wurtzite ZnO with Li on 16.7% of the cation sites and Ga on 16.7% of the cation sites (stress-free, one quasi-random Zn32Li8Ga8O48 cell, uniform polarization reversal through the layered hexagonal structure) was studied in r2SCAN+rVV10, where its average displacement of the anions with respect to the cations equals 1.220 Å and its path-averaged dynamical charge of the anion equals -2.01 e.
Within ωB97X-D3(BJ), gaseous WCl5(NiPr2)⁺ (doublet, cation of: pentachloro(diisopropylamido)tungsten) (remark: the ion is at best metastable) is found to have an energy of zero-point vibrations of 5.584 eV.
Within r2SCAN+rVV10, wurtzite ZnO alloyed with Ca at 8.33% of the cation sites ((0001) film at 0% biaxial strain, one quasi-random Zn44Ca4O48 cell, uniform polarization reversal through the layered hexagonal structure) is found to have a cell volume per cation at the saddle point of 22.50 Å^3, a lattice parameter ratio c/a of the transition-state structure of 1.484 and a calculated band-gap energy (at the transition state) of 1.69 eV.
polar orthorhombic Hf<sub>0.5</sub>Zr<sub>0.5</sub>O<sub>2</sub> (space group 29) with cation-site Ba at 6.25% and compensating O vacancies on 3.12% of the O sublattice ((111) film at +2% biaxial strain, one quasi-random Hf15Zr15Ba2O62 cell, lowest unconstrained path found for polarization reversal in 32 formula units) was studied in r2SCAN+rVV10 (remark: not checked against measurements; the polar phase is strongly distorted; may be too low), where its polarization switching barrier equals 40.3 meV per formula unit.
Within HSE06 on r2SCAN geometries, an O atom (bonded to 3 In and 1 Zn; 3.90 Å from the defect) at interstitial H (charge -1; as H on metal; nearest metals In at 1.8 Å, In at 2.3 Å, In at 2.5 Å, In at 3.1 Å and In at 3.1 Å) in amorphous InZnO_x (In/Zn = 5/1) (remark: such values missed their lab check; a learned potential made the glass; usually not the lowest form at this charge; includes a lasting rearrangement of the glass) is found to have a ¹⁷O quadrupole coupling constant (C_Q) of 3.96 MHz.
Within rev-vdW-DF2, an ordered monolayer of the phosphonic acid C18H39O3P (R-PO(OH)2 → RPO3H* + ½ H2, R = octadecyl) on bare NiAl(110) (3.46 molecules per nm², 2 per cell) (remark: not checked against measurements) is found to have a reaction energy per molecule relative to the uncoated surface and gas-phase molecules (negative = favorable) of -3.61 eV, an area-normalized reaction energy with respect to the uncoated substrate and the vapor (negative values favorable) of -12.5 eV/nm² and a bare-surface work function Φ<sub>0</sub> of 4.93 eV.
The reaction Zr-O-H* + GaMe3 → Zr-O-GaMe2* + CH4 (next cycle's ligand exchange; following O-H* + ZrCl4 → O-ZrCl3* + HCl and then O-ZrCl3* + H2O → O-ZrCl2(OH)* + HCl and then O-ZrCl2(OH)* + H2O → O-ZrCl(OH)2* + HCl and then O-ZrCl(OH)2* + H2O → O-Zr(OH)3* + HCl; the grafted Zr is bonded to one O and one OH of the surface) on OH-terminated α-cristobalite SiO<sub>2</sub>(101) with 4.9 OH nm⁻² as single silanols (1.63 nm² cell) was studied in HSE06-D3(BJ)//r2SCAN+rVV10 (remark: not checked against measurements), where its adsorption energy E<sub>ads</sub> of the reactant (negative = exothermic) equals -0.84 eV, its final-state energy with the by-product desorbed, referenced to the isolated reactants equals -1.43 eV, its ΔE from infinitely separated reactants to infinitely separated products for the best of the sites tested equals -1.53 eV, its relative energy of the adsorbed product state before desorption (separated reactants = 0) equals -1.56 eV and its ΔE<sub>des</sub> (gaseous product) equals 0.13 eV.
Y on Hf's site next to interstitial H in monoclinic HfO2 in P21/c (charge -1, spin 1/2, about C1 symmetry, nucleus: Hf with 7 O at 2.05 to 2.24 Å, 3.54 Å from the atom with the most spin) was studied in HSE06 hybrid DFT (remark: hardly checked against measurements for such a metal; this charge is never the stable one; the orbital term is left out, and may be large; the isotropic part lacks core polarization), where its ¹⁷⁷Hf isotropic hyperfine parameter a<sub>iso</sub> equals 13.5 MHz and its ¹⁷⁷Hf dipolar HFC A<sub>dip</sub> (A∥ = A<sub>iso</sub> + 2A_dip) equals -0.39 MHz.
Within r2SCAN molecular dynamics, the Te knock-on in Sb<sub>2</sub>Te<sub>3</sub> (tetradymite structure, bonded to 3 Sb, 140-atom cell at 0 K, at r2SCAN+rVV10's lattice, kicked along [-1 0.34 0.66 -0.45], 100° from pointing at a bonded neighbour, on a line that passes 1.7 Å from the Te atom 3.5 Å ahead, one trajectory after a recoil of 22.6 eV) (remark: an atom ends near the limit at which its site counts as vacant) is found to have a number of surviving Sb vacancies of 1 and a number of surviving Te vacancies of 0.00.
gaseous BN (name: boron mononitride) was studied in binary-encounter-Bethe (BEB) theory on G0W0 levels//ωB97X-D3(BJ) (remark: not checked against measurements), where its ⟨σ<sub>ion</sub> v⟩ for Maxwellian electrons at kT_e = 2 eV equals 5.6e-17 m³/s, its ⟨σ<sub>ion</sub> v⟩ for Maxwellian electrons at kT_e = 3 eV equals 5.9e-16 m³/s, its ⟨σ<sub>ion</sub> v⟩ for Maxwellian electrons at kT_e = 5 eV equals 4.5e-15 m³/s and its ⟨σ<sub>ion</sub> v⟩ for Maxwellian electrons at kT_e = 10 eV equals 2.5e-14 m³/s.
gaseous Co(CO)2(NO)(py)⁻ (doublet, in loosely held pieces, anion of: dicarbonyl(nitrosyl)(pyridine)cobalt) was studied in ωB97X-D3(BJ), where its Hirshfeld charge q(Co) equals -0.11 e and its Hirshfeld spin population on the Co atom equals -0.77.
A Zn atom (bonded to 3 O and 1 H; to 4 O without the defect; 1.66 Å from the defect) at an O vacancy holding one H (charge -1; as H on metal; the missing O was bonded to 5 Zn; nearest metals Zn at 2.0 Å, Zn at 2.0 Å, Zn at 2.2 Å, Zn at 2.4 Å and Zn at 2.5 Å) in amorphous Ga-Zn oxide (Ga:Zn = 1:5) was studied in r2SCAN meta-GGA (remark: such values missed their lab check; a learned potential made the glass; it may ionize in a larger cell; metals trap two of the electrons, and in HSE06 such forms are almost never as stable as charge +1), where its zinc-67 quadrupolar coupling C_Q equals 16.9 MHz and its η<sub>Q</sub> equals 0.63.
An O atom (bonded to 2 Ga and 1 Zn; 3.10 Å from the defect) at an O vacancy (charge +2; the missing O was bonded to 1 In and 2 Ga; nearest metals Ga at 2.3 Å, Ga at 2.4 Å, In at 2.6 Å, Zn at 2.8 Å and Ga at 3.1 Å) in In-Ga-Zn oxide (amorphous, 2:3:1 metal atomic ratio) was studied in r2SCAN meta-GGA (remark: not checked against measurements; a learned potential made the glass; includes a lasting rearrangement of the glass; without the cell's charged background, about 0.2 eV higher per unit of positive charge; with the core hole its sign may differ), where its initial-state oxygen 1s core-electron binding energy minus its mean value in the film without defects equals -0.01 eV and its initial-state chemical shift of the O 1s XPS binding energy from the same atom's defect-free value equals -0.11 eV.
an adlayer of NH3 on Ir(100) (1.19 nm² cell) was studied in RPBE//rev-vdW-DF2 (remark: at best metastable in rev-vdW-DF2; a forced packing, past saturation), where its coverage-averaged adsorption energy at 8.4/nm², per adsorbate, negative when stable equals 0.09 eV.
Within HSE06-D3(BJ)//r2SCAN+rVV10, the etch step (*N)SiF3 + SF4(g) → *N(SF3) + SiF4(g) (SF4 breaking the last Si-N back bond; once the site has reacted with 2 HF; the site also has a dative bond) on NH<sub>2</sub>/NH-terminated β-Si<sub>3</sub>N<sub>4</sub>(0001) (6.0 NH<sub>2</sub>/nm², 6.0 NH/nm²) (1.50 nm² cell) (remark: r2SCAN+rVV10 missed its lab check on barriers; a higher saddle may lie on the way; other bonds change too; the reference surface relaxed to a lower form; the saddle covers only a later part of the step; the saddle covers only part of the step) is found to have a reverse activation energy from an intermediate of 1.30 eV.
The etch step *TaF3 + *F → TaF4(g) (the Ta is an adatom, and takes F from the terrace) on Ta(110) with 0.8 F/nm² on the terrace (1.23 nm² cell) was studied in rev-vdW-DF2//r2SCAN+rVV10 (remark: not checked against measurements; a higher saddle may lie on the way), where its transition-state energy relative to the adsorbed products equals 0.71 eV.
Within HSE06 hybrid DFT, a nearest-neighbor Ti<sub>Si</sub>–Cl<sub>C</sub> pair in 4H-SiC (4H polytype, charge -1, spin 1, on the quasi-cubic site of C and the quasi-cubic site of Si, about Cs symmetry, nucleus: Si with 4 C at 1.81 to 1.91 Å, 3.17 Å from the atom with the most spin, mean of 4 alike) is found to have an atomic spin population (Voronoi partitioning) of 0.013 electrons, a spin-up minus spin-down s occupation in the atom's PAW sphere of 0.002 electrons, a spin-up minus spin-down p occupation in the atom's PAW sphere of 0.003 electrons and an integrated d spin density inside the atomic PAW sphere of 0.001 electrons.
A nearest-neighbor Na<sub>i</sub>–Zn<sub>Si</sub> pair in Si (charge 0, spin 1/2, about Cs symmetry, nucleus: Zn with 4 Si at 2.29 to 2.71 Å and 1 Na at 2.50 Å, part of the defect, 2.71 Å from the atom with the most spin) was studied in PBEsol on HSE06 geometries (remark: probably depends on the cell's size), where its quadrupole coupling constant of ⁶⁷Zn equals 32.9 MHz and its atomic spin population (Voronoi partitioning) equals 0.067 electrons.
Within LAK on r2SCAN geometries, InSb (F-43m) with S on 6.25% of the Sb sites (9.0×10²⁰ cm⁻³) (periodic array of neutral dopants, at the undoped r2SCAN+rVV10 lattice, no spin-orbit coupling) (remark: not checked against measurements) is found to have a spectral weight of the unfolded band at the Fermi surface of 67 %, a S character of the band at the Fermi surface of 5.3 % and a contribution of the replaced host atom to the band at the Fermi surface before doping of 3.1 %.
the reaction HCOOH* → CHOH* + O* on Rh(211) precovered with 1.7 (EtCp) per nm² (1.78 nm² cell) was studied in r2SCAN+rVV10//rev-vdW-DF2 (remark: the same calculation in rev-vdW-DF2 missed its lab check on clean surfaces' barriers; any barrier to entering the layer is left out; the slab's lower magnetic state isn't used), where its E<sub>TS</sub> − E(gas-phase reactant) equals -0.32 eV.
An ordered monolayer of the alkene C6H12 (C-H* + R-CH=CH2 → C-CH2CH2R*, R = butyl) on H-capped diamond(111), each top C atom bonded to exactly one H was studied in r2SCAN+rVV10 on rev-vdW-DF2 geometries (remark: not checked against measurements; a small difference, which magnifies errors), where its reaction energy per additional molecule as coverage goes from 3.65 to 4.56 nm⁻² (negative if favourable) equals -0.9 eV and its reaction energy per additional molecule as coverage goes from 4.56 to 5.21 nm⁻² (negative if favourable) equals -0.6 eV.
The recoil ejection of H from the surface of bare p(2×2) buckled-dimer (100) surface of germanium modified by adding 4.7 HF per square nanometer (kick along the outward normal to the H atom, which has 1 H-Ge bond to the surface and lies 0.16 Å below the highest atom, 1.28 nm² cell at 0 K) was studied in RPBE on r2SCAN geometries (remark: the same calculation in r2SCAN missed its lab check on differences between elements' cohesive energies), where its unrelaxed removal energy of neutral H (all atoms fixed) equals 3.02 eV.
Within r2SCAN meta-GGA, Be in P6<sub>3</sub>/mmc (in shear on (0001) along [2-1-10], other stresses relaxed) is found to have a relative volume change at 17.5% shear strain of 0.7 %, a relative volume change at 19.2% shear strain of 0.9 % and a relative volume change at 21% shear strain of 1.1 %.
Te on O's site in α-Al2O3 in R-3c (net spin 1 μB at charge +3 and 0 μB at charge +2, in a metastable form at charge +3) was studied in HISS (remark: one charge is never the lowest (negative U); such values missed their lab check), where its Franck–Condon relaxation energy in charge state +3 after a vertical transition from charge state +2 equals 1.35 eV, its Huang–Rhys factor for lattice relaxation after the charge-state change +2 → +3, evaluated in charge state +3 equals 28, its effective phonon energy ħΩ in charge state +3, along the +3/+2 configuration coordinate equals 38 meV, its Franck–Condon relaxation energy in charge state +2 after a vertical transition from charge state +3 equals 1.53 eV, its Huang–Rhys factor for lattice relaxation after the charge-state change +3 → +2, evaluated in charge state +2 equals 32 and its effective phonon energy ħΩ in charge state +2, along the +3/+2 configuration coordinate equals 40 meV.
Within LAK on r2SCAN geometries, cubic BN (F-43m) with O at 6.25% of the N positions and a dopant density of 5.3 × 10²¹ /cm³ (periodic array of neutral dopants, at the undoped r2SCAN lattice, no spin-orbit coupling) (remark: the same calculation in HSE06 missed its lab check) is found to have a calculated energy gap change of the dopant-free host with an equal number of excess electrons in a homogeneous neutralizing background of -0.099 eV, a m*<sub>e</sub>,opt of the undoped host at matched carrier density with jellium compensation of 0.482 m_e and an unscreened plasma energy E<sub>p</sub> of the undoped host with an equal conduction-electron density on a uniform positive background of 3.90 eV.
A nearest-neighbor O<sub>P</sub>–N<sub>P</sub> pair in GaP (charge 0, Cs symmetry, local vibrational mode: the 4th highest of 5) was studied in r2SCAN meta-GGA, where its harmonic wavenumber shift Δν on substituting ¹⁸O for ¹⁶O at the defect's oxygen site equals -21.4 cm⁻¹.
NH<sub>3</sub> on Mo(110) with 1.8 preadsorbed CH<sub>2</sub>CHCHCH<sub>2</sub> per nm² (1.12 nm² cell) was studied in rev-vdW-DF2 (remark: this method missed its lab check on clean surfaces; the layer has a lower arrangement that the search missed), where its E<sub>ad</sub> (negative = bound) equals -0.97 eV and its weakening of adsorption relative to the clean surface (positive if weaker) equals 0.15 eV.
the loss of one H atom from adsorbed CoH(PF<sub>3</sub>)<sub>2</sub> to the Co/Si-terminated CoSi<sub>2</sub>(110) surface, leaving Co(PF<sub>3</sub>)<sub>2</sub>* and H* was studied in harmonic transition-state theory on r2SCAN+rVV10//rev-vdW-DF2 (remark: the same calculation in rev-vdW-DF2 missed its lab check on barriers), where its log10(k<sub>1</sub>/s⁻¹), forward step, T = 200 °C equals 9.2, its log10(k<sub>1</sub>/s⁻¹), forward step, T = 300 °C equals 9.9, its log10(k<sub>1</sub>/s⁻¹), forward step, T = 400 °C equals 10.4 and its log10 of the site-normalized backward rate constant in s⁻¹ at unit coverages, 300 °C equals 10.4.
Within r2SCAN with HSE06 band edges, K on Si's site in HfSiO4 in I41/amd (in the growth that favours it most, with chemical potentials relative to the elements of -2.91 eV for K and -7.1 eV for Si) (remark: not converged with the cell's size; not checked against measurements) is found to have a formation energy (E<sub>F</sub> = E<sub>g</sub>/2) of 6.52 eV.
the overall reaction NiCl<sub>2</sub>(g) + HCHO(g) = Ni(s) + CO(g) + 2HCl(g) was studied in rev-vdW-DF2 (remark: this method missed its lab check, putting depositions too far uphill), where its E<sub>elec</sub>(products) − E<sub>elec</sub>(reactants) equals -1.01 eV, its reaction free energy ΔG(T = 200 °C, p<sub>i</sub> = 1 bar for each gas) equals -1.64 eV, its reaction free energy ΔG(T = 300 °C, p<sub>i</sub> = 1 bar for each gas) equals -1.74 eV and its reaction free energy ΔG(T = 400 °C, p<sub>i</sub> = 1 bar for each gas) equals -1.84 eV.
Within dielectric-dependent range-separated hybrid r2SCAN, Te on P's site in free-standing monolayer phosphorene (remark: depends on the cell's size; such values missed their lab check) is found to have a (0/−) level relative to the valence band maximum of 1.83 eV, a (0/−) level's depth below the conduction band minimum of 0.32 eV and a (0/-1) charge transition level relative to the vacuum level of -3.93 eV.
tetragonal (P42/nmc) ZrO2 with Y on 6.25% of the cation sites and Mo on 3.12% of the cation sites (stress-free, one quasi-random Zr29Y2MoO64 cell) was studied in r2SCAN+rVV10 (remark: not checked against measurements), where its bulk modulus (Voigt–Reuss–Hill average) equals 183 GPa and its shear modulus (Voigt–Reuss–Hill average) equals 66 GPa.